LAK on r²SCAN geometries gives an O atom (bonded to 1 In, 2 Ga and 1 Zn at 1.86 to 2.37 Å) in a-InGaZnO4 (sample 4, generated by quenching, no defect introduced) (remark: such values missed their lab check; a learned potential made the glass; the sign means little, as η is near 1) an oxygen-17 quadrupolar coupling C_Q of 2.81 MHz.